Computed values

formula; case; theory; remark; Fermi-contact hyperfine coupling a for silicon-29 [MHz]; b(²⁹Si) (A∥ = a + 2b) [MHz]
4H-SiC; pair made of a substitutional magnesium impurity at the silicon site and a substitutional oxygen impurity at the carbon site, 4H polytype, charge -1, spin 1/2, on the hexagonal site of C and the quasi-cubic site of Si, about Cs symmetry, nucleus: Si with 4 C at 1.88 to 1.90 Å, 2.72 Å from the atom with the most spin, mean of 2 alike; DD-PBE0 on HSE06 geometries; the isotropic part lacks core polarization; -32.5; -1.32